Computed values

Q: What does PBEsol give for O at the asymmetric 35.4° grain boundary (1 -4 1)/(-11 -4 5) (Σ27) in fcc Cu (lowest arrangement found, 4.92 solute atoms per nm²) (remark: not checked against measurements; the solute changed the boundary's structure; a lower structure may exist)?
A: The segregation energy from its most stable site in bulk Cu (negative if bound) (mean per solute atom) is -1.38 eV.